Calculated properties

We ran HSE06 on a vacancy on the Si site near the interface of SiO2 on the polar faces of 4H-polytype SiC, model 4 (1.3 Å deep in 4H-SiC from interface 2, SiO2 on the (000-1) C face, 4-fold C-coordinated site) (remark: one site in one model; shallow levels aren't counted; the defect moves or rebonds away from this site; includes a wider rearrangement of the stack) and found that its stable charge with the Fermi level at the VBM of 4H-SiC is 2 e and its stable charge with the Fermi level at the CBM of 4H-SiC is -1 e.